The (010) facet of PtNiZn₃ (space group C2/c, monoclinic) (13.6 Å thick) was studied in DFT-LDA, where its workfunction equals 3.6 eV.
The (11-20) facet of CoPtNiAl (space group R3m, rhombohedral) (4.0 Å thick) was studied in hybrid DFT (HSE06) (remark: doubtful), where its workfunction equals 4.6 eV.
The (001) facet of V₁₀Mo (space group C2/m, monoclinic) (5.6 Å thick) was studied in hybrid DFT (HSE06), where its workfunction equals 3.7 eV.
Within DFT (PBEsol), the (100) facet of Ba₂LaRh (space group P4/nmm, tetragonal) (8.2 Å thick) is found to have a workfunction of 2.4 eV.
Within DFT (r2SCAN), the (110) facet of Ca₂Ru₃O₈ (space group C2/m, monoclinic) (9.9 Å thick) is found to have a workfunction of 4.4 eV.
The (100) facet of BaCoSi (space group P4/nmm, tetragonal) (7.8 Å thick) was studied in r2SCAN+rVV10, where its workfunction equals 2.8 eV.
The (100) facet of Mg₂Pd₂In₃ (space group C2/m, monoclinic) (9.1 Å thick) was studied in hybrid DFT (HSE06), where its workfunction equals 3.9 eV.
A film, in (10-10) orientation, of TaAu₅ (~13 Å thick ({11-20} of the parent hexagonal lattice), outermost Au replaced by Hg) was studied in hybrid DFT (HSE06), where its workfunction equals 4.3 eV.
Within DFT (PBEsol), the (100) facet of USbS (space group P4/nmm, tetragonal) (10.0 Å thick) is found to have a workfunction of 3.9 eV.
Within r2SCAN+D3(BJ), an atomically thin sheet of Zr₄Se₃Te₅ (space group Pm, monoclinic) (layer count 2) is found to have a workfunction of 5.0 eV.
Within N12, Cr replacing Mo (CrMo) (next to 6 Se) in a sheet of NbMo₂Se₄Te₂ (1 of 6 replaced) (remark: doubtful: the cells may differ in a second way, such as a distortion that only some of them made, so their differences needn't come from the stated change) is found to have a workfunction of 4.9 eV.
Within DFT (r2SCAN), a film, in (110) orientation, of Rh₅CoAl₄ (≈8 Å thick, Al → Ni substitution at the outermost Al sites) (remark: doubtful) is found to have a workfunction of 4.9 eV.
A film, in (110) orientation, of Sr₂CaMg₃ (slab thickness of about 9 Å, surface indexed in the ordered cell) was studied in DFT (r2SCAN), where its workfunction equals 3.0 eV.
The (100) facet of Cr₄Ru (space group I4/m, tetragonal) (9.6 Å thick) was studied in DFT (PBEsol), where its workfunction equals 4.4 eV.
Within rMS-RPBEl, the (110) surface of La2ScZn (space group P4mm) (10.0 Å film) is found to have a workfunction of 2.8 eV.
The (100) facet of NiPS (space group P2₁/c, monoclinic) (11.0 Å thick) was studied in r2SCAN+rVV10, where its workfunction equals 5.1 eV.
Within r2SCAN+SOC, the (11-20) facet of SrPdP (space group P6₃/mmc, hexagonal) (6.1 Å thick) is found to have a workfunction of 3.2 eV.
The (110) facet of Nb₃Cr (space group Fm-3m, cubic) (11.2 Å thick) was studied in DFT (PBEsol), where its workfunction equals 4.6 eV.
The (100) facet of Sr₆InAl (space group I4/mmm, tetragonal) (11.4 Å thick) was studied in DFT-LDA, where its workfunction equals 1.7 eV.
The (010) facet of Fe₁₁Si (space group Cmmm, orthorhombic) (11.8 Å thick) was studied in DFT (PBEsol), where its workfunction equals 5.2 eV.
The (101) facet of Sc₃Ir₂Ni (space group P4/mmm, tetragonal) (9.0 Å thick) was studied in DFT (r2SCAN), where its workfunction equals 3.3 eV.
Within DFT (r2SCAN), a film, in (10-10) orientation, of FeGa₂Al₆ (about 12 Å thick, orientation given in the ordered crystal's axes, with thallium in place of the outermost aluminum) (remark: doubtful) is found to have a workfunction of 4.2 eV.
The (10-11) facet of Sc₂Hf₂Co₃ (space group R-3m, rhombohedral) (11.2 Å thick) was studied in DFT (PBEsol), where its workfunction equals 3.3 eV.
Within DFT (r2SCAN), the (10-10) facet of Sr₆Rh₂Ag (space group P-31m, trigonal) (12.7 Å thick) is found to have a workfunction of 2.4 eV.
Within TASK, the (001) surface of AuAl (space group P4/nmm) (21.0 Å film) is found to have a workfunction of 3.8 eV.
Within r2SCAN+rVV10, the (110) facet of Ti₅CN₄ (space group I4/mmm, tetragonal) (8.4 Å thick) is found to have a workfunction of 3.0 eV.
The (110) facet of CaAuInGa (space group Cmc2₁, orthorhombic) (12.5 Å thick) was studied in DFT (r2SCAN), where its workfunction equals 3.0 eV.
Within r2SCAN+SOC, the (100) facet of Ti₅WZn₂ (space group I4/mmm, tetragonal) (4.5 Å thick) is found to have a workfunction of 4.3 eV.
Within optB86b-vdW+SOC, a film, in (100) orientation, of MnAl (about 8 Å thick, orientation given in the ordered crystal's axes, with tin in place of the outermost aluminum) is found to have a workfunction of 4.4 eV.
The (11-20) facet of LuLaO₂ (space group R-3m, rhombohedral) (8.4 Å thick) was studied in SG4, where its workfunction equals 2.8 eV.
Within r2SCAN+SOC, the (001) facet of SrZnGa₂ (space group Cmcm, orthorhombic) (10.1 Å thick) is found to have a workfunction of 4.0 eV.
The (10-10) surface of AlTiSiN (space group P63mc) (12.3 Å film) was studied in hybrid DFT (HSE06) (remark: doubtful: this k-mesh is coarse for a metal), where its workfunction equals 3.6 eV.